Formula; Symmetry; Case; Method; Remark; Surface energy σ [J/m2]
titanium monosilicide(010) surface; Cmmm; thickness t = 6.2 Å; PBE+rVV10L; doubtful: it includes the strain energy of another functional's geometry; 1.35